{"formula": "Mg2SnF6", "sg": "P-31m, trigonal", "xc": "DFT (r2SCAN)", "modulus of rigidity [GPa]": 28.8, "Young's modulus (Y) [GPa]": 76.6, "negative ratio of transverse to axial strain": 0.33, "calculated density [g cm⁻³]": 3.83, "bulk modulus (K) [GPa]": 73.4, "elastic anisotropy (universal index)": 0.88}
{"formula": "Sc7In3", "sg": "Immm, orthorhombic", "xc": "DFT (r2SCAN)", "modulus of rigidity [GPa]": 43.5, "Young's modulus (Y) [GPa]": 108, "negative ratio of transverse to axial strain": 0.24, "calculated density [g cm⁻³]": 4.72, "bulk modulus (K) [GPa]": 68.7, "elastic anisotropy (universal index)": 0.29}